Formula & System & Functional & Remark & Relaxed depth of the retained Cl below the topmost host atom (negative if above) [angstrom] & Count of broken slab bonds among the remaining atoms after relaxation & Bond formation count in the slab between the remaining atoms, after relaxing \\
\hline
reconstructed bare β-Si$_3$N$_4$(0001) & one impact of a neutral 25 eV Cl atom, along the normal, targeting a point 0.1 Å from the highest Si, on a line 0.10 Å from Si 0.6 Å below the top and 1.66 Å from N at the top, slab at 0 K & RPBE molecular dynamics & not checked against measurements; one trajectory, not a mean & -2.3 & 4 & 2 \\